HSE06 predicts that CsRbMgCdSb2 (Pm) (2 + 2 superlattice) has a theoretical band gap of 0.77 eV. AM05 gives Ta4WRu (P4/mmm) (remark: doubtful: it includes the strain energy of another functional's geometry) an enthalpy of formation of -0.22 eV atom⁻¹. PBEsol gives Al2S2Te (I4_1md) an elastic stiffness coefficient c33 of 52.04 GPa, an elastic stiffness coefficient c44 of 21.84 GPa, a maximum phonon frequency at Γ (simulation cell) of 474.5 cm⁻¹, a median energy of optical excitations of 5.425 eV, a ν (Hill average) of 0.210 and a polycrystalline longitudinal sound velocity of 4.084 km s⁻¹. HSE06 gives HfRuGe (Pnma) a theoretical band gap of 0.00 eV. PET-OMat-S (machine-learned potential) gives HfIrNiSi3 (R3m) an enthalpy of formation of -0.61 eV atom⁻¹. LDA gives Ti2TaNb (Pmm2) (1 + 1 superlattice) (remark: doubtful: it includes the strain energy of another functional's geometry) an enthalpy of formation of 0.06 eV atom⁻¹. r2SCAN+D3(BJ) predicts that an isolated sheet of SiP (two layers, parallel, P over P) has an ionization potential of 5.89 eV. PET-OMat-S (machine-learned potential) predicts that Fe2PtNi3 (P4/mmm) has an enthalpy of formation of -0.06 eV atom⁻¹. HSE12s predicts that an isolated sheet of SiS2 (two layers, turned 180°, S over S) has a theoretical band gap of 2.21 eV. r2SCAN+SOC predicts that Sc2AuCd (P4/mmm) has a DOS within ~0.4 eV of EF of 0.754 states/eV per atom. SCAN predicts that PtWSe4 (R-3m) (1 + 1 superlattice) has a DOS within ~0.4 eV of EF of 0.287 states/eV per atom. WC predicts that Ni2Cu (P-3m1) (remark: doubtful: it includes the strain energy of another functional's geometry) has an enthalpy of formation of 0.03 eV atom⁻¹. PET-MAD-S 1.6 (machine-learned potential) gives BaPtSnGe2 (I4mm) a B0 of 73 GPa. WC predicts that Al6N3P2As (Pm) has a theoretical band gap of 0.00 eV. r2SCAN+rVV10 gives CeIrSi (I4_1md) a DOS within ~0.4 eV of EF of 2.046 states/eV per atom. LDA predicts that Ti3Hf (P63/mmc) has a DOS within ~0.4 eV of EF of 1.329 states/eV per atom. r²SCAN predicts that Ag2AlGaS4 (P3m1) (3 + 3 superlattice) has an average electron effective mass of 0.43 m₀. r²SCAN predicts that Ti2Cu3 (P4/nmm) has a net spin moment of 0.08 μ_B/atom. PBEsol predicts that CeSeCl (P4/nmm) has an enthalpy of formation of -1.97 eV atom⁻¹. PBEsol gives Pb2SeS (P-3m1) (3 + 3 superlattice) a GH of 31.55 GPa, an E_VRH of 79.83 GPa, a ν (Hill average) of 0.265, a polycrystalline longitudinal sound velocity of 3.493 km s⁻¹, a transverse elastic wave velocity in the polycrystal of 1.974 km s⁻¹ and a θD from elastic constants of 218.0 K. HISS+SOC predicts that Ba2Sr2AgAuO4F2 (C2/m) (4 + 4 superlattice) has a theoretical band gap of 3.99 eV. PET-OMat-S (machine-learned potential) gives BaSrMg2P2H2 (P3m1) (1 + 1 superlattice) a volume per atom of 20.4 A^3/atom. PBEsol predicts that CsKAu2Cl8 (P-1) (2 + 2 superlattice) (remark: doubtful) has an average electron effective mass of 5.53 m₀. r²SCAN predicts that Ti2GaO (P63/mmc) has a DOS within ~0.4 eV of EF of 0.611 states/eV per atom. rev-vdW-DF2 predicts that a sheet of Ge2SeTe (two layers, parallel, Se over Ge) (remark: doubtful) has a work function φ of 3.68 eV. PBEsol+DMFT gives MgCoPtIn (P4/mmm) (1 + 1 superlattice) a theoretical band gap of 0.00 eV. HSE12s predicts that Ca6SnGeO2 (Pmma) (2 + 2 superlattice) (remark: doubtful) has a theoretical band gap of 0.43 eV. SevenNet-l3i5 (machine-learned potential) predicts that Zn2C (Fm-3m) has a polycrystalline longitudinal sound velocity of 5.679 km s⁻¹, a transverse elastic wave velocity in the polycrystal of 3.075 km s⁻¹ and a θD from elastic constants of 455.8 K. r²SCAN gives VCrB2 (Amm2) (3 + 3 superlattice) an enthalpy of formation of -0.65 eV atom⁻¹. r²SCAN gives WMoRh2 (P4/mmm) a volume per atom of 14.6 A^3/atom. PET-OMat-S (machine-learned potential) predicts that FeNiZn4CdAg (Pmm2) (2 + 2 superlattice) has a B0 of 98 GPa. PET-OMat-S (machine-learned potential) gives Nb2IrPtSi2 (Pmc21) (1 + 1 superlattice) a B0 of 228 GPa.